First-principles data

A pair made of a substitutional B dopant and a substitutional S dopant (B_{Si}–S_{Si}) in diamond cubic elemental silicon [No. 227] (charge 0, spin 1/2, about C3v symmetry, nucleus: S with 3 Si at 2.32 to 2.33 Å, part of the defect, 3.06 Å from the atom with the most spin) was studied in DD-PBE0 on HSE06 geometries (remark: probably depends on the cell's size), where its ³³S NQCC equals 19.9 MHz and its integrated spin magnetization in the atom's Voronoi volume equals 0.027 electrons.